Task: estimate the r2SCAN result for rock-salt InAs (space group Fm-3m) (remark: doubtful).
Answer: density of states within about 0.4 eV of the Fermi level 0.531 states/eV per atom

Task: estimate the PBEsol result for neutral B at an interstitial site in Hf5IrNi2 (space group Fmmm) (32-atom cell).
Answer: density of states within about 0.4 eV of the Fermi level 0.913 states/eV per atom